First-principles data

At the r2SCAN+rVV10//rev-vdW-DF2 level, the deposition of solid Mo from MoF5 vapor and 5/3 equiv of gaseous (CH3)3CNH2 with 5/3 CH3C(CH2)CH3, 5/6 N2 and 5 HF as gas-phase byproducts (remark: this method missed its lab check, putting depositions too far uphill) shows an electronic contribution to the reaction energy of 3.79 eV, a ΔG at 200 °C with each gas at 1 bar of 0.28 eV, a ΔG at 300 °C with each gas at 1 bar of -0.38 eV and a ΔG at 400 °C with each gas at 1 bar of -1.04 eV.
According to rev-vdW-DF2, the reaction Ru(C6H6)(tmm)(g) + 2 CH3OH(g) → Ru(s) + 5 C2H4(g) + 2 CO(g) (tmm: trimethylenemethane) (remark: this method missed its lab check, putting depositions too far uphill) has an electronic contribution to the reaction energy of 2.68 eV, a ΔG at 200 °C with each gas at 1 bar of -0.90 eV, a ΔG at 300 °C with each gas at 1 bar of -1.56 eV and a ΔG at 400 °C with each gas at 1 bar of -2.22 eV.
At the rev-vdW-DF2 level, the reaction Rh(Me-amd)(CO)2(g) + 9/4 O2(g) → Rh(s) + 2 CO2(g) + 2 HCN(g) + 2 CO(g) + 3 H2(g) + 1/2 H2O(g) (Me-amd: N,N'-dimethylacetamidinate) (remark: this method missed its lab check, putting depositions too far uphill) shows an electronic contribution to the reaction energy of -4.18 eV, a ΔG at 200 °C with each gas at 1 bar of -8.92 eV, a ΔG at 300 °C with each gas at 1 bar of -9.74 eV and a ΔG at 400 °C with each gas at 1 bar of -10.57 eV.
At the r2SCAN+rVV10//rev-vdW-DF2 level, the reaction Ir(C2H4)2Cp(g) + 18 H2O(g) → Ir(s) + 9 CO2(g) + 49/2 H2(g) (remark: this method missed its lab check, putting depositions too far uphill) shows an electronic contribution to the reaction energy of 8.98 eV, a ΔG at 200 °C with each gas at 1 bar of -2.57 eV, a ΔG at 300 °C with each gas at 1 bar of -4.08 eV and a ΔG at 400 °C with each gas at 1 bar of -5.67 eV.
At the RPBE//rev-vdW-DF2 level, the reaction 3 Ir(C2H4)2Cp(g) + 5/3 Si3H8(g) → Ir3Si5(s) + 3 CpH(g) + 6 C2H4(g) + 31/6 H2(g) (remark: this method missed its lab check, putting depositions too far uphill) shows an electronic contribution to the reaction energy of -6.17 eV, a ΔG at 200 °C with each gas at 1 bar of -12.27 eV, a ΔG at 300 °C with each gas at 1 bar of -13.46 eV and a ΔG at 400 °C with each gas at 1 bar of -14.63 eV.
At the RPBE//rev-vdW-DF2 level, the reaction Co(acac)3(g) + SiCl4(g) + 7/2 H2(g) → CoSi(s) + 6 C2H4(g) + 3 CO2(g) + 4 HCl(g) (acac: acetylacetonate) (remark: this method missed its lab check, putting depositions too far uphill) shows an electronic contribution to the reaction energy of 3.11 eV, a ΔG at 200 °C with each gas at 1 bar of -3.07 eV, a ΔG at 300 °C with each gas at 1 bar of -4.29 eV and a ΔG at 400 °C with each gas at 1 bar of -5.49 eV.
At the RPBE//rev-vdW-DF2 level, the reaction TiI4(g) + 4/3 Si3H8(g) → TiSi2(s) + 2 SiI2(g) + 16/3 H2(g) (remark: this method missed its lab check, putting depositions too far uphill) shows an electronic contribution to the reaction energy of 2.48 eV, a ΔG at 200 °C with each gas at 1 bar of -0.47 eV, a ΔG at 300 °C with each gas at 1 bar of -1.02 eV and a ΔG at 400 °C with each gas at 1 bar of -1.57 eV.